Simulation summary

formula  space group  system  functional  result
beta-Si3N4  P6_3/m, No. 176  Mg atom occupying a Si lattice site, q = -1, S = 1/2, approximate Cs symmetry  HSE06  combined contribution of all magnesium atoms to the net spin magnetisation 0.00 electrons; combined contribution of all nitrogen atoms to the net spin magnetisation 0.99 electrons; combined contribution of all silicon atoms to the net spin magnetisation 0.01 electrons
alpha-quartz SiO2  -  pair made of a N atom occupying an O lattice site and a Mg atom occupying a Si lattice site, 0 charge state, S = 1/2, symmetry close to C1  PBEsol on HSE06 geometries  combined contribution of all magnesium atoms to the net spin magnetisation 0.00 electrons; combined contribution of all nitrogen atoms to the net spin magnetisation 0.65 electrons; combined contribution of all oxygen atoms to the net spin magnetisation 0.32 electrons; combined contribution of all silicon atoms to the net spin magnetisation 0.03 electrons
MgO  -  P atom occupying an O lattice site, spin-1/2 defect with charge 0 in a roughly D_3d configuration  r2SCAN on HSE06 geometries  combined contribution of all magnesium atoms to the net spin magnetisation 0.15 electrons; combined contribution of all oxygen atoms to the net spin magnetisation 0.27 electrons; combined contribution of all phosphorus atoms to the net spin magnetisation 0.58 electrons